First-principles data

r2SCAN run on oxygen-vacancy–nitrogen complex near the amorphous HfO2/amorphous SiO2 interface (model no. 2), 0.3 Å into the amorphous HfO2 from interface 1 (remark: one site in one model; a lower structure may be missing; not checked against measurements) finished: reaction energy of passivation with N2 as the atomic reservoir, EF at midgap of amorphous HfO2 (negative if exothermic) = -0.36 eV, energy of reaction for passivation from NH3 with 3/2 H2 given off, Fermi energy at midgap of amorphous HfO2 (negative = exothermic) = 0.63 eV